First-principles data

tetragonal ordered Cd0.5Zn0.5Te (I-42d, tetragonal) was studied in HSE06+D3, where its net spin moment equals 0.0 Bohr magnetons per atom.
The (001) surface of PrCoSbH (P4/nmm) was studied in r2SCAN, where its surface formation energy equals 1.1 J/m².
SrAg2SnSe4 (I222) was studied in HSE06+D3, where its net spin moment equals 0.0 Bohr magnetons per atom.
Within r2SCAN, MnPd2 (Pnma) is found to have a volume per atom of 15 Å³ per atom.